- Ca₂Zn₂P₃ (C2/m), holes in the valence band: HSE06 + spin-orbit coupling S (300 K, doping 1e+18 cm⁻³) 489 uV/K, S (300 K, doping 1e+19 cm⁻³) 293 uV/K, S (300 K, doping 1e+20 cm⁻³) 112 uV/K, S (300 K, doping 1e+21 cm⁻³) 11 uV/K
- Pb₂(SeO₄)F₂ (C2/c), n-type conduction: HSE06 + spin-orbit coupling S (300 K, doping 1e+18 cm⁻³) -628 uV/K, S (300 K, doping 1e+19 cm⁻³) -430 uV/K, S (300 K, doping 1e+20 cm⁻³) -242 uV/K, S (300 K, doping 1e+21 cm⁻³) -93 uV/K
- strontium pyrotantalate (Cmcm), n-type conduction: HSE06 + spin-orbit coupling S (300 K, doping 1e+18 cm⁻³) -502 uV/K, S (300 K, doping 1e+19 cm⁻³) -306 uV/K, S (300 K, doping 1e+20 cm⁻³) -130 uV/K, S (300 K, doping 1e+21 cm⁻³) -34 uV/K
- Ti(AsO₄)F (C2/c), holes in the valence band: r2SCAN + spin-orbit coupling S (300 K, doping 1e+18 cm⁻³) 649 uV/K, S (300 K, doping 1e+19 cm⁻³) 451 uV/K, S (300 K, doping 1e+20 cm⁻³) 257 uV/K, S (300 K, doping 1e+21 cm⁻³) 98 uV/K
- PbO2 (C2/m), electrons: HSE06 + spin-orbit coupling S (300 K, doping 1e+18 cm⁻³) -281 uV/K, S (300 K, doping 1e+19 cm⁻³) -112 uV/K, S (300 K, doping 1e+20 cm⁻³) -29 uV/K
- alpha-strontium metasilicate (C2/c), holes in the valence band: r2SCAN + spin-orbit coupling (remark: The holes are so heavy that they may hop rather than move in bands, which the calculation assumes) S (300 K, doping 1e+18 cm⁻³) 758 uV/K, S (300 K, doping 1e+19 cm⁻³) 560 uV/K, S (300 K, doping 1e+20 cm⁻³) 362 uV/K, S (300 K, doping 1e+21 cm⁻³) 162 uV/K
- kotoite-type magnesium orthoborate, holes in the valence band: HSE06 + spin-orbit coupling S (300 K, doping 1e+18 cm⁻³) 752 uV/K, S (300 K, doping 1e+19 cm⁻³) 554 uV/K, S (300 K, doping 1e+20 cm⁻³) 359 uV/K, S (300 K, doping 1e+21 cm⁻³) 179 uV/K
- YRhGe₂ (Immm), n-type conduction: r2SCAN + spin-orbit coupling (remark: The undoped crystal's own electrons and holes change the coefficient by 10 μV/K or more up to 10²¹ per cm³ at 300 K, up to 10²¹ at 600 K and up to 10²¹ at 900 K, and the second set's often at heavier doping and lower temperature too. Those values hang on the overlap, and on giving electrons and holes the same relaxation time) S (300 K, doping 1e+18 cm⁻³) -3 uV/K, S (300 K, doping 1e+19 cm⁻³) -3 uV/K, S (300 K, doping 1e+20 cm⁻³) -3 uV/K, S (300 K, doping 1e+21 cm⁻³) -4 uV/K
- CuBSeS (I2₁2₁2₁), holes in the valence band: HSE06 + spin-orbit coupling S (300 K, doping 1e+18 cm⁻³) 463 uV/K, S (300 K, doping 1e+19 cm⁻³) 276 uV/K, S (300 K, doping 1e+20 cm⁻³) 144 uV/K, S (300 K, doping 1e+21 cm⁻³) 83 uV/K
- CoP3 (Im-3), electrons: r2SCAN + spin-orbit coupling (remark: The undoped crystal's own electrons and holes change the coefficient by 10 μV/K or more up to 10²⁰ per cm³ at 300 K, up to 10²¹ at 600 K and up to 10²¹ at 900 K, and the second set's often at heavier doping and lower temperature too. Those values, of which some even have their sign reversed, hang on the overlap, and on giving electrons and holes the same relaxation time. r2SCAN can close a real gap. HSE06 gives these bands a gap of 0.17 eV) S (300 K, doping 1e+18 cm⁻³) -6 uV/K, S (300 K, doping 1e+19 cm⁻³) -30 uV/K, S (300 K, doping 1e+20 cm⁻³) -151 uV/K, S (300 K, doping 1e+21 cm⁻³) -101 uV/K
- BiSb₃Te₃S₃ (Cm), n-type conduction: HSE06 + spin-orbit coupling S (300 K, doping 1e+18 cm⁻³) -250 uV/K, S (300 K, doping 1e+19 cm⁻³) -106 uV/K, S (300 K, doping 1e+20 cm⁻³) -44 uV/K
- Bi2Te2O7 (C2/m), electrons: r2SCAN + spin-orbit coupling S (300 K, doping 1e+18 cm⁻³) -564 uV/K, S (300 K, doping 1e+19 cm⁻³) -370 uV/K, S (300 K, doping 1e+20 cm⁻³) -209 uV/K, S (300 K, doping 1e+21 cm⁻³) -93 uV/K
- tetragonal scheelite lutetium niobate, holes in the valence band: HSE06 + spin-orbit coupling S (300 K, doping 1e+18 cm⁻³) 717 uV/K, S (300 K, doping 1e+19 cm⁻³) 519 uV/K, S (300 K, doping 1e+20 cm⁻³) 326 uV/K, S (300 K, doping 1e+21 cm⁻³) 156 uV/K
- Cd₂Ge₂As₃P (C2), n-type conduction: HSE06 + spin-orbit coupling S (300 K, doping 1e+18 cm⁻³) -152 uV/K, S (300 K, doping 1e+19 cm⁻³) -46 uV/K
- rock-salt calcium sulfide, holes in the valence band: r2SCAN + spin-orbit coupling S (300 K, doping 1e+18 cm⁻³) 526 uV/K, S (300 K, doping 1e+19 cm⁻³) 330 uV/K, S (300 K, doping 1e+20 cm⁻³) 159 uV/K, S (300 K, doping 1e+21 cm⁻³) 57 uV/K
- HgBeS₂ (Pna2₁), holes in the valence band: HSE06 + spin-orbit coupling S (300 K, doping 1e+18 cm⁻³) 534 uV/K, S (300 K, doping 1e+19 cm⁻³) 340 uV/K, S (300 K, doping 1e+20 cm⁻³) 168 uV/K, S (300 K, doping 1e+21 cm⁻³) 64 uV/K
- YInO3 (Pnma), holes: r2SCAN + spin-orbit coupling S (300 K, doping 1e+18 cm⁻³) 544 uV/K, S (300 K, doping 1e+19 cm⁻³) 348 uV/K, S (300 K, doping 1e+20 cm⁻³) 168 uV/K, S (300 K, doping 1e+21 cm⁻³) 84 uV/K
- HfSeS (P3m1), n-type conduction: r2SCAN + spin-orbit coupling (remark: The undoped crystal's own electrons and holes change the coefficient by 10 μV/K or more up to 10¹⁸ per cm³ at 900 K, and the second set's often at heavier doping and lower temperature too. Those values hang on the gap, and on giving electrons and holes the same relaxation time. r2SCAN usually makes a gap too narrow. HSE06 gives these bands a gap of 1.28 eV) S (300 K, doping 1e+18 cm⁻³) -596 uV/K, S (300 K, doping 1e+19 cm⁻³) -399 uV/K, S (300 K, doping 1e+20 cm⁻³) -212 uV/K, S (300 K, doping 1e+21 cm⁻³) -81 uV/K
- CaZnSn (P6₃mc), n-type conduction: r2SCAN + spin-orbit coupling (remark: The undoped crystal's own electrons and holes change the coefficient by 10 μV/K or more up to 10²⁰ per cm³ at 300 K, up to 10²¹ at 600 K and up to 10²¹ at 900 K, and the second set's often at heavier doping and lower temperature too. Those values hang on the overlap, and on giving electrons and holes the same relaxation time. r2SCAN can close a real gap) S (300 K, doping 1e+18 cm⁻³) -17 uV/K, S (300 K, doping 1e+19 cm⁻³) -17 uV/K, S (300 K, doping 1e+20 cm⁻³) -19 uV/K, S (300 K, doping 1e+21 cm⁻³) -25 uV/K
- ordered Ga₀.₈₇₅Al₀.₁₂₅Sb (F-43m), holes in the valence band: r2SCAN + spin-orbit coupling (remark: The undoped crystal's own electrons and holes change the coefficient by 10 μV/K or more up to 10¹⁸ per cm³ at 600 K and up to 10¹⁹ at 900 K, and the second set's often at heavier doping and lower temperature too. Those values, of which some even have their sign reversed, hang on the gap, and on giving electrons and holes the same relaxation time. r2SCAN usually makes a gap too narrow. HSE06 gives these bands a gap of 0.76 eV) S (300 K, doping 1e+18 cm⁻³) 388 uV/K, S (300 K, doping 1e+19 cm⁻³) 200 uV/K, S (300 K, doping 1e+20 cm⁻³) 68 uV/K
- PbS2 (Pa-3), electrons: HSE06 + spin-orbit coupling S (300 K, doping 1e+18 cm⁻³) -457 uV/K, S (300 K, doping 1e+19 cm⁻³) -293 uV/K, S (300 K, doping 1e+20 cm⁻³) -210 uV/K, S (300 K, doping 1e+21 cm⁻³) -104 uV/K
- rock-salt potassium chloride (Fm-3m), holes in the valence band: r2SCAN + spin-orbit coupling S (300 K, doping 1e+18 cm⁻³) 694 uV/K, S (300 K, doping 1e+19 cm⁻³) 496 uV/K, S (300 K, doping 1e+20 cm⁻³) 302 uV/K, S (300 K, doping 1e+21 cm⁻³) 138 uV/K
- Sr2RuH6 (Fm-3m), holes: r2SCAN + spin-orbit coupling (remark: The holes are so heavy that they may hop rather than move in bands, which the calculation assumes) S (300 K, doping 1e+18 cm⁻³) 801 uV/K, S (300 K, doping 1e+19 cm⁻³) 603 uV/K, S (300 K, doping 1e+20 cm⁻³) 405 uV/K, S (300 K, doping 1e+21 cm⁻³) 211 uV/K
- Ca₂OTe (P4/nmm), holes in the valence band: HSE06 + spin-orbit coupling S (300 K, doping 1e+18 cm⁻³) 513 uV/K, S (300 K, doping 1e+19 cm⁻³) 318 uV/K, S (300 K, doping 1e+20 cm⁻³) 142 uV/K, S (300 K, doping 1e+21 cm⁻³) 33 uV/K